Compound, Space group, Case, Theory, Result
ScMn2Ga4, #139, "(101) facet, film thickness 4.0 Å", r²SCAN, workfunction 4.57 eV
MgAg2GeS4, #82, -, r2SCAN+rVV10, calculated minimum direct band gap 1.723 eV